Computed values

compound & space group & system & method & remark & result \\
\hline
clean Si(001)-2×1 & - & band of the Si-H stretch of SiH bonded to two Cl and Ge (one mode per cell) at the reacting site after the step SiH2Cl2(g) → SiHCl2* + H* (at the two atoms of one dimer (bare Si and bare Ge)), 2.4 nm² cell & r2SCAN+rVV10 & the product may have lower forms & average length of the stretching bonds 1.480 Å; Cartesian interatomic force constant along the bond 17.1 eV/Å² \\
amorphous InGaZnO4 with a surface OH density of 6.9 nm⁻² & - & Cl atom (bonded to Si; accepting 2 H bonds from O) of intact adsorbed SiH2Cl2, coverage = 0.86/nm2 & r2SCAN+rVV10 & one small patch, and a learned potential made the glass; the surface is metastable, as it has a lower form; at best metastable, as a reacted form is lower & d(Cl–Si) 2.32 Å; shortest H-bond length H···A (accepted from O) 2.09 Å; height relative to the topmost heavy atom of the surface before adsorption 1.3 Å \\
hafnium zirconate (HfZrO4) & Pc, No. 7 & hydrogen interstitial migration, an ordered alloy, path: the lowest for long-range travel along one line, charge -1 & DFT (r2SCAN) & a rival form or path lies close; not checked against measurements & migration volume (positive if pressure raises the barrier) -1.9 Å³; ∂Em/∂ε_biax in the (001) plane, tensile strain positive 116 meV/%; strain derivative of the migration barrier for uniaxial stress along [100] (tensile strain positive) -13 meV/% \\
aqueous wet-etch step in which two HF together break the Si-O bond of the SiO2 model Si(OH)2F-OSiH3 & - & extra explicit H2O: 3, etchant: 1 mol/L, preassociated, mechanism: associative & PBE0-D3(BJ)/SMD//B3LYP-D4 & this method missed its lab check & Gibbs free energy of association of the separated reactants into the reactant complex at 25 °C 13.2 kJ mol⁻¹; Gibbs activation energy ΔG‡ of TS1 measured from the separate reactants (4 H transfers with formation of the Si-F bond, 25 °C) 47.7 kJ mol⁻¹; Gibbs energy change from the separated reactants to the first intermediate (adduct) at 25 °C 21.4 kJ mol⁻¹; Gibbs free energy change from the isolated reactants to the second transition state (involving 2 H transfers) at 25 °C 22.8 kJ mol⁻¹; free energy of intermediate 2 (an adduct) with respect to the isolated reactants at 25 °C 23.3 kJ mol⁻¹; G_rel of the 3rd TS (Si–O bond scission with H transfer, T = 25 °C, zero at isolated reactants) 48.7 kJ mol⁻¹ \\
clean (110) facet of W & - & reaction Hf(OtBu)4 → C16H35HfO4* + H* (by C-H scission; Hf(OtBu)4 = tetrakis(tert-butoxo)hafnium) at a full inhibitor layer of acetic acid (bound by AcOH → C2H3O2* + ½ H2; 7.4 per nm²), 1.48 nm² periodic slab model & r2SCAN+rVV10 & not checked against measurements; from a constrained structure, not a true saddle; the inhibitors move aside, over an unknown barrier & energy of the transition state with respect to the separated reactants 4.55 eV; activation barrier from the adsorbed state 5.30 eV; TS energy on the inhibited surface relative to that on the uninhibited surface, each at its best site 7.46 eV \\
polar orthorhombic (Pca21) Hf0.5Zr0.5O2 & - & clamped to the polar phase's (001) plane at +3% biaxial strain, in its own lowest orientation, one quasi-random Hf16Zr16O64 cell & HSE06 on r2SCAN+rVV10 geometries & not checked against measurements & energy relative to the polar orthorhombic Pca2_1 film -21.2 meV per formula unit \\
Nb (single atom) / free-standing pristine 1L 1H-WS2 & - & - & r2SCAN+rVV10 & not checked against measurements; a trap on the path costs more to leave; assumes that the spin changes freely & penetration barrier through the sheet from the landing site 2.94 eV \\
the reactant complex of the gas-phase ligand exchange Zn(C2H5)2 + AlI3 → Zn(C2H5)I + Al(C2H5)I2 & - & singlet & PBE0-D3(BJ)//ωB97X-D3(BJ) & not checked against measurements & enthalpy at 298 K with respect to the infinitely separated reactants -42.0 kJ mol⁻¹ \\
gas-phase reaction Si(NMe2)3(OiPr) → Si(NMe2)3 + OiPr & - & - & PBE0-D3(BJ) & not checked against measurements & bond dissociation enthalpy at 298 K 484.4 kJ mol⁻¹; reaction entropy at 298 K and 1 bar 215 J/(mol K) \\
Hf0.5Zr0.5O2 (polar orthorhombic, No. 29) doped with La on 3.12% of cation sites and F on 1.56% of anion sites & - & stress-free, Zr16Hf15LaO63F SQS supercell, one configuration & hybrid DFT (HSE06) & not checked against measurements & unit-cell dimension a 5.275 Å; b 5.068 Å; cell parameter c 5.097 Å \\
a rearranged form of hydroxylated hexagonal La2O3(0001), with OH, after replacing 2.5 OH per nm² by Cl & - & 1.20 nm² cell & HSE06//r2SCAN+rVV10 & - & E_vac(modified) − E_vac(unmodified), each relative to the potential deep in the slab 1.26 eV \\
β-trisilicon tetranitride & - & Mg_Si–V_N center, charge 0, spin 1/2, on the N site with 3 Si at a mean 1.73 Å, about Cs symmetry, nucleus: N with 3 Si at 1.69 to 1.76 Å, 1.69 Å from the atom with the most spin, mean of 2 alike & hybrid DFT (HSE06) & this charge is never the stable one & principal component of A(¹⁴N) with the smallest absolute value 3.76 MHz; nitrogen-14 hyperfine interaction tensor eigenvalue with the middle absolute value 3.82 MHz; principal ¹⁴N hyperfine coupling constant of largest magnitude 8.48 MHz; part of the ¹⁴N hyperfine constant a_iso due to core-electron spin polarization -1.33 MHz \\
the gas-phase reaction MoOF4 + SiH(OSiH3)3 → MoH(OSi(OSiH3)3)F4 & - & second reactant: a molecular model of a hydride; surface modeled: silica & PW6B95-D3(BJ)//ωB97X-D3(BJ) & not checked against measurements & H(products) − H(reactants) at 298 K -4.9 kJ mol⁻¹ \\
CH3NC(CH3)NCH2* → CH3NC(CH3)NCH* + H* on Ru(10-15) & - & - & rev-vdW-DF2 & not checked against measurements & ΔEr (each adsorbed species calculated separately) -0.06 eV \\
the gas-phase dissociative electron attachment e⁻ + Ge(CH2Ph)Cl3 → Ge(CH2Ph)Cl2 + Cl⁻ & - & - & ωB97M-V//ωB97X-D3(BJ) & not checked against measurements & thermodynamic energy threshold E_thr at 0 K 0.38 eV \\
OH-terminated amorphous HfO2 (6.7 OH nm⁻²) & - & reaction C3H9OSi* + H* → C3H10OSi at a full inhibitor layer of (diethylamino)trimethylsilane (bound by SiMe3(NEt2) + H* → SiC3H9* + C4H11N; 2.5 per nm²), 1.19 nm² periodic slab model & transition-state theory on HSE06-D3(BJ)//r2SCAN+rVV10 & r2SCAN+rVV10 missed its lab check on layers' densities and losses; one patch of a glass that a learned potential made & Ea(forward, 250 °C) in the Arrhenius rate law 1.18 eV; common logarithm of the forward-reaction rate coefficient in s⁻¹ at 250 °C 2.3; log10 of the reverse rate constant in s⁻¹ at 250 °C 12.0; Arrhenius activation energy of the gaseous product's desorption step, 250 °C 0.86 eV; log10 of the first-order rate constant for desorption of the gaseous product in s⁻¹ at 250 °C 9.7 \\
HNMe2 adsorbed on bare MgO(100) & - & not dissociated, surface concentration 0.71E14 cm-2 & HSE06-D3//r2SCAN+rVV10 & - & adsorption energy (negative if bound) -0.93 eV \\
RuCp2 adsorbed on bare wurtzite ZnO(10-10) & - & not dissociated, surface concentration 0.75E14 cm-2 & r2SCAN+rVV10 & - & shortest bond from adsorbate Ru to surface Zn 2.92 Å; largest change in Ru-C bond length on adsorption 0.041 Å; largest change in C–C bond distance upon adsorption 0.012 Å \\
MoO2(CH3)Cl adsorbed on Mo(111) & - & - & r2SCAN+rVV10//rev-vdW-DF2 & the same calculation in rev-vdW-DF2 missed its lab check; some starts fell apart, so it may be short-lived & formation energy relative to Mo(s), CH4(g), HCl(g), H2O(g) and H2(g) -5.24 eV \\
clean (111) facet of Cu & - & reaction pyrrole → C4H4N* + H* (by C-H scission), 0.88 nm² periodic slab model & RPBE//r2SCAN+rVV10 & not checked against measurements & E(adsorbed products) − E(separated reactants), with the surface annealed 1.00 eV \\
F on O's site in amorphous In-Ga-Zn oxide (In:Ga:Zn = 5:1:6) & - & at an O site originally bonded to Zn at 1.90 Å, Zn at 1.93 Å, In at 2.09 Å & DFT (r2SCAN) & a learned potential made the glass; not checked against measurements; one site in one model; in a larger cell the conduction band may take its electrons; the ion has left its site, so it's more like an interstitial near a neutral vacancy; includes a lasting rearrangement of the glass & E_CBM - E(+/-) -1.15 eV \\
Si28B24N54C8H10 model of amorphous SiBCN with 8 at.% hydrogen & - & one He atom, at the bottleneck of one simulation cell, within a ring of 4 Si, 3 B and 7 N, centered 2.01 Å from the nearest atom of the unperturbed glass, shortest contact He···N 2.16 Å & transition-state theory on r2SCAN+rVV10 & not checked against measurements; the glass is a bond-switching model; uncertain by an order of magnitude or more; a real film may be far more permeable & decimal logarithm of the permeability P (mol m⁻¹ s⁻¹ Pa⁻¹) of that simulation cell in the dilute-gas limit at 25 °C -28.8; decimal logarithm of the permeability P (mol m⁻¹ s⁻¹ Pa⁻¹) of that simulation cell in the dilute-gas limit at 200 °C -23.1; decimal logarithm of the permeability P (mol m⁻¹ s⁻¹ Pa⁻¹) of that simulation cell in the dilute-gas limit at 400 °C -20.2 \\
Zn(C2H8N2)(OH)(H2O)2⁺ (aq) & - & distorted trigonal bipyramidal, singlet, ligand bound by 2 amine N; ligand, in any protonation state: ethylenediamine & ωB97M-V/SMD//B3LYP-D4 with no outer waters & - & IAO net charge q(Zn) 1.52 e; intrinsic atomic orbital charge on the ethylenediamine ligand 0.21 e; mean IAO partial charge on the H₂O ligands 0.05 e; IAO partial charge of the OH ligand -0.84 e; max q_IAO(H) 0.434 e \\
α-cristobalite SiO2(101) with 4.9 Q³ silanols/nm² & - & C atom (in a molecule with no bond to the surface; bonded to H and 2 C; one of 4 alike) of intact adsorbed benzotriazole, coverage = 0.61/nm2 & r2SCAN ΔSCF on r2SCAN+rVV10 geometries & its lab check passed, but had no case like this & BE(C 1s) relative to E_vac of the surface prior to adsorption (single-line experimental calibration) 290.58 eV \\